Calculated properties

| Compound | Space group | System | experiment | Theory | Theoretical bandgap [eV] |
|---|---|---|---|---|---|
| InAlPAs | Pmc21 | on the lattice of InAlPSb | - | DFT (PBEsol) | 0.4 |
| Ga3AlP2Sb2 | P3m1, No. 156 | +2% uniaxial strain along [11-20] | - | optPBE-vdW | 0.0 |
| Cd4SnS4Te | R3m, No. 160 | - | - | HSE06 hybrid DFT | 0.0 |
| GaAl2As3 | I-4m2, No. 119 | at 3 GPa | - | GW (G₀W₀@r2SCAN) | 2.0 |
| Ca5MgSe6 | Cm | - | - | r2SCANh | 4.1 |
| infinite-layer CaCuO2 | - | +1.6% biaxial strain in the (110) plane, other dimensions held | unstrained CaCuO2 (P4/mmm): band gap = 1.5 eV | HSE06 hybrid DFT | 0.0 |
| Ti3RuAl2N2 | P3m1, No. 156 | - | - | HISS+SOC | 0.0 |
| WCu5Al4 | P4/mmm, No. 123 | on the lattice of WRu5Al4 | - | OFR2 | 0.0 |
| AgZn2InSe4 | I-42m, No. 121 | -4.5% biaxial strain in the (001) plane, other dimensions held | - | SCAN0 | 2.6 |
| WTiC2 | Amm2, No. 38 | - | - | PBEsol+DMFT | 0.0 |
| KLaO2 | P63/mmc, No. 194 | - | - | HISS+SOC | 5.9 |
| Si5C3 | I-42m | +3% uniaxial strain along [001] | - | HSE06 hybrid DFT | 0.9 |
| CaLaAuIn | F-43m | - | - | HSE06 hybrid DFT | 0.0 |
| InB4NAs4 | R3m, No. 160 | -2.4% biaxial strain in the (10-10) plane | - | PBE0 | 1.7 |
| V6AlSb | Pm-3, No. 200 | - | - | HSE06 hybrid DFT | 0.0 |
| Si6CSn3Ge2 | C2 | - | - | DFT (PBEsol) | 0.0 |